First-principles data

[RPBE] diffusive transport of S in a bulk bcc Mo matrix (remark: the same calculation in r2SCAN missed its lab check): migration barrier of the S interstitial or interstitialcy = 0.25 eV
[RPBE] migration of S along a Σ3 [1-10](111) symmetric tilt grain boundary in fcc-Ir (remark: the same calculation in r2SCAN missed its lab check; the defect probably lies lower away from the boundary): migration barrier of the S interstitial or interstitialcy (along [1-10]) = 1.34 eV, migration barrier of the S interstitial or interstitialcy (along [11-2]) = 1.34 eV
[r2SCAN] S diffusion along the coincidence interface of Ir(111) with N-terminated wurtzite AlN(000-1), matched at 4:3 surface cells, rotated by 30°, AlN strained by 1% and 1% (remark: this method missed its lab check; an idealized interface): migration barrier of the S interstitial or interstitialcy (along [-101]) = 1.42 eV, migration barrier of the S interstitial or interstitialcy (along [1-21]) = 1.42 eV
[PBEsol] GB diffusion of S in fcc Rh, Σ9 (221)[1-10] symmetric tilt boundary (remark: the same calculation in r2SCAN missed its lab check; may depend on the cell's width): migration barrier of the S interstitial or interstitialcy (along [11-4]) = 3.25 eV